DFT results

Task: estimate the PBEsol result for the (1 1 0) face of B2 HfCo (film 6.6 angstroms in thickness) (remark: not the ground state; doubtful).
Answer: total magnetic moment per atom 0.03 μ_B/atom

Task: estimate the PW91 result for triclinic HfTa2NbC4 (space group No. 2).
Answer: density of states within about 0.4 eV of the Fermi energy 0.312 states/eV per atom